First-principles data

| Crystal | Case | Theory | Remark | Electron energy at the peak of the ionization cross section [eV] |
|---|---|---|---|---|
| gaseous Al(vinyl)3 | name: trivinylaluminium | binary-encounter-Bethe (BEB) theory on G0W0 levels//ωB97X-D3(BJ) | not checked against measurements | 68 |
| gaseous MgCp2 | name: bis(cyclopentadienyl)magnesium | binary-encounter-Bethe (BEB) theory on G0W0 levels//ωB97X-D3(BJ) | not checked against measurements | 68 |
| gaseous SnHCl | name: chlorohydridotin | binary-encounter-Bethe (BEB) theory on G0W0 levels//ωB97X-D3(BJ) | not checked against measurements | 56 |
| gaseous InCl(NEtMe) | name: chloro(ethylmethylamido)indium | binary-encounter-Bethe (BEB) theory on G0W0 levels//ωB97X-D3(BJ) | not checked against measurements | 71 |
| gaseous SeH(NHtBu) | name: (tert-butylamido)hydridoselenium | binary-encounter-Bethe (BEB) theory on G0W0 levels//ωB97X-D3(BJ) | not checked against measurements | 70 |
| gaseous InBr2I | name: dibromoiodoindium | binary-encounter-Bethe (BEB) theory on G0W0 levels//ωB97X-D3(BJ) | not checked against measurements | 61 |
| gaseous PbF2 | name: lead difluoride | binary-encounter-Bethe (BEB) theory on G0W0 levels//ωB97X-D3(BJ) | not checked against measurements; too low, as an outer core shell is left out | 92 |
| gaseous Si(SiMe3)Cl2 | name: dichloro(trimethylsilyl)silicon | binary-encounter-Bethe (BEB) theory on G0W0 levels//ωB97X-D3(BJ) | not checked against measurements | 66 |
| gaseous Sb(SMe)3 | name: tris(methanethiolato)antimony | binary-encounter-Bethe (BEB) theory on G0W0 levels//ωB97X-D3(BJ) | not checked against measurements | 61 |
| gaseous SeMeBr | name: bromo(methyl)selenium | binary-encounter-Bethe (BEB) theory on G0W0 levels//ωB97X-D3(BJ) | not checked against measurements | 61 |
| gaseous SiBr(OMe)2 | name: bromodimethoxosilicon | binary-encounter-Bethe (BEB) theory on G0W0 levels//ωB97X-D3(BJ) | not checked against measurements | 74 |
| gaseous Si2H5(NiPr2) | name: (diisopropylamino)disilane | binary-encounter-Bethe (BEB) theory on G0W0 levels//ωB97X-D3(BJ) | not checked against measurements | 68 |
| gaseous GeMe(CF3) | name: methyl(trifluoromethyl)germanium | binary-encounter-Bethe (BEB) theory on G0W0 levels//ωB97X-D3(BJ) | not checked against measurements | 89 |
| gaseous AlHCl | name: chlorohydridoaluminium | binary-encounter-Bethe (BEB) theory on G0W0 levels//ωB97X-D3(BJ) | not checked against measurements | 58 |
| gaseous SiH2(OSiMe3) | name: dihydrido(trimethylsiloxo)silicon | binary-encounter-Bethe (BEB) theory on G0W0 levels//ωB97X-D3(BJ) | not checked against measurements | 70 |